Simulation summary

Formula	Symmetry	Case	Functional	Remark	Result
AgPbSeF	P4/nmm	+2% biaxial strain in (001), no Poisson relaxation	WC	-	calculated minimum direct band gap 1.448 eV
YNaPb2S4	P2/m	-	HSE06	-	calculated minimum direct band gap 1.945 eV
TaFeNi2	P4/mmm	-	EAM (force field)	-	elastic-constant Debye temperature TD 378.4 K
Ag2S3	R-3m	-	LDA	-	near-Fermi-level density of states (DOS, window half-width ≈ 0.2 eV) 0.443 states/eV per atom
CsAg3F6	Cmmm	-	SevenNet-l3i5 (machine-learned potential)	without LO-TO splitting	top zone-centre optical mode 383 cm-1
WMnFeGa	F-43m	-	OFR2	-	calculated E_gap 0.00 eV
MgCd3S2Se2	R-3m	-	r2SCAN	-	volume per atom 21.0 Å^3/atom
Z phase (NbCrN)	-	-0.8% (100) biaxial strain	r2SCAN	-	near-Fermi-level density of states (DOS, window half-width ≈ 0.2 eV) 0.363 states/eV per atom; E_strain 2.554 meV/atom; ⟨σ∥⟩ (tension positive) -4.514 GPa
PdAuCu2In8	I4/mmm	-	PET-OMat-S (machine-learned potential)	-	Hill-averaged shear modulus GH 23.93 GPa; Young's modulus (Voigt–Reuss–Hill average) 63.05 GPa; C11 87.67 GPa; C12 41.21 GPa; C13 42.56 GPa; C33 90.17 GPa
CsCd4Bi3	P4/mmm	-	r2SCAN	-	near-Fermi-level density of states (DOS, window half-width ≈ 0.2 eV) 0.112 states/eV per atom
silver carbonate	P21/m	under uniaxial strain of +0.75% in the [100] direction	HSE06	-	calculated minimum direct band gap 2.682 eV
V2Ti3Si4	P21/c	+1.5% biaxial strain in the (001) plane, other dimensions held	PBEsol	-	near-Fermi-level density of states (DOS, window half-width ≈ 0.4 eV) 0.561 states/eV per atom; E_strain 7.755 meV/atom; ⟨σ∥⟩ (tension positive) 5.682 GPa
Ti2CuAl4	R-3m	-	r2SCAN	-	calculated E_gap 0.00 eV
Mo3VS7Te	Pm	-	rev-vdW-DF2	-	near-Fermi-level density of states (DOS, window half-width ≈ 0.4 eV) 0.400 states/eV per atom
Hf4PbC2As	P-6m2	-	WC	-	near-Fermi-level density of states (DOS, window half-width ≈ 0.2 eV) 0.274 states/eV per atom
Co2NiGa	P4/mmm	-	MACE-MPA-0 (machine-learned potential)	-	E_f -0.12 eV per atom
Sr4Mg4SnPb3	Pm	-	PET-OMAD-S (machine-learned potential)	-	Hill-averaged shear modulus GH 24.43 GPa; Young's modulus (Voigt–Reuss–Hill average) 59.04 GPa; VRH Poisson's ratio 0.208; aggregate compressional wave velocity VP 3.451 km s⁻¹; transverse sound velocity vt of the polycrystalline aggregate 2.095 km s⁻¹; elastic-constant Debye temperature TD 222.9 K
Zr4Mo2C3	P3m1	fixed Ta4Mo2C3 cell	PBEsol	-	near-Fermi-level density of states (DOS, window half-width ≈ 0.2 eV) 0.904 states/eV per atom
Fr3CuAg2Bi2	P-1	P-1 order with 33% unlike pairs	HSE12	-	calculated E_gap 1.63 eV
Au4Zn4Ge	I4/mmm	-	HSE06	-	E_f -0.07 eV per atom
RbAsH4	C2	-	LDA	doubtful: it includes the strain energy of another functional's geometry	E_f -0.05 eV per atom
Sr2Sc2O5	P4/mmm	-	SevenNet-l3i5+D3(BJ) (machine-learned potential)	-	lowest zone-center optical phonon frequency (negative if imaginary) 13.16 cm-1
Co3AuSn6	R-3m	-	PET-OMat-S (machine-learned potential)	-	C44 40.36 GPa; VRH Poisson's ratio 0.331; aggregate compressional wave velocity VP 3.925 km s⁻¹; transverse sound velocity vt of the polycrystalline aggregate 1.973 km s⁻¹; elastic-constant Debye temperature TD 243.1 K
MgIn2SiN4	I-42m	-	SevenNet-0 (machine-learned potential)	-	volume per atom 13.4 Å^3/atom